## ordered Hf0.25Ti0.75 (P63/mmc, #194)
derived from ABINIT (r²SCAN) and from the RPA on formation and cohesion (on r²SCAN's orbitals) results
absolute difference between the RPA and DFT formation energies: 0.02 eV atom⁻¹

## rock-salt MgO
derived from VASP (r²SCAN) and from the RPA on formation and cohesion (on r²SCAN's orbitals) results
absolute difference between the RPA and DFT formation energies: 0.069 eV atom⁻¹

## Zr2ZnIn3 (Cmmm)
derived from VASP (r²SCAN) and from the RPA on formation and cohesion (on r²SCAN's orbitals) results
absolute difference between the RPA and DFT formation energies: 0.037 eV atom⁻¹

## Hf3C2O (C2/m, #12)
derived from our DFT code (r²SCAN) and from the RPA on formation and cohesion (on r²SCAN's orbitals) results
absolute difference between the RPA and DFT formation energies: 0.03 eV atom⁻¹

## Sc4PdZn3 (P4/mmm)
derived from VASP (r²SCAN) and from the RPA on formation and cohesion (on r²SCAN's orbitals) results
absolute difference between the RPA and DFT formation energies: 0.028 eV atom⁻¹

## BaCd (Pm-3m)
derived from ABINIT (r²SCAN) and from the RPA on formation and cohesion (on r²SCAN's orbitals) results
absolute difference between the RPA and DFT formation energies: 0.029 eV atom⁻¹

## HfTaC2 (R-3m)
derived from VASP (r²SCAN) and from the RPA on formation and cohesion (on r²SCAN's orbitals) results
absolute difference between the RPA and DFT formation energies: 0.005 eV atom⁻¹

## Nb2V3Si (P63/mmc)
derived from our DFT code (r²SCAN) and from the RPA on formation and cohesion (on r²SCAN's orbitals) results
absolute difference between the RPA and DFT formation energies: 0.038 eV atom⁻¹

## ordered Hf0.5Zr0.5Se0.5S2.5 (Pm, #6)
derived from our DFT code (r²SCAN) and from the RPA on formation and cohesion (on r²SCAN's orbitals) results
absolute difference between the RPA and DFT formation energies: 0.018 eV atom⁻¹

## Ca2Ru3B5 (C2)
derived from VASP (r²SCAN) and from the RPA on formation and cohesion (on r²SCAN's orbitals) results
absolute difference between the RPA and DFT formation energies: 0.12 eV atom⁻¹

## Rh2Pb3 (R-3c, #167)
derived from our DFT code (r²SCAN) and from the RPA on formation and cohesion (on r²SCAN's orbitals) results
absolute difference between the RPA and DFT formation energies: 0.064 eV atom⁻¹

## La5Sb4S (I4/m)
derived from our DFT code (r²SCAN) and from the RPA on formation and cohesion (on r²SCAN's orbitals) results
absolute difference between the RPA and DFT formation energies: 0.144 eV atom⁻¹

## BiTaO4 (Pnna)
derived from our DFT code (r²SCAN) and from the RPA on formation and cohesion (on r²SCAN's orbitals) results
absolute difference between the RPA and DFT formation energies: 0.037 eV atom⁻¹

## fcc Hg
derived from VASP (r²SCAN) and from the RPA on formation and cohesion (on r²SCAN's orbitals) results
absolute difference between the RPA and DFT formation energies: 0.016 eV atom⁻¹

## CsCl-type TiFe
derived from ABINIT (r²SCAN) and from the RPA on formation and cohesion (on r²SCAN's orbitals) results
absolute difference between the RPA and DFT formation energies: 0.127 eV atom⁻¹